monoclinic GeSi2N4 [Cc], H(i)^{0}, vs. pure elements, 28 atoms/cell
functional: MACE-MPA-0 (machine-learned potential)
defect formation enthalpy ΔH_f: 0.04 eV

monoclinic InSc4N5 [C2/m], V(N)^{0} (next to 2 In and 4 Sc), vs. pure elements, 30 atoms/cell
functional: PBE+rVV10L
remark: doubtful: it includes the strain energy of another functional's geometry
defect formation enthalpy ΔH_f: 2.34 eV